pyrite-type FeTe₂(001) slab, 15.4 Å slab | vdW-DF3-opt2 | electron affinity 4.75 eV
wolframite-type MgWO4 (space group P2/c), (001) surface, 9.9 Å film | DFT-PBEsol | electron affinity 4.02 eV
KCNS, (010)-oriented film, slab thickness of about 13 Å | HSE06@PBE | electron affinity 1.35 eV
CaZnP(110) slab (space group C2/m, #12), 7.4 Å slab | DFT-PBEsol | electron affinity 3.76 eV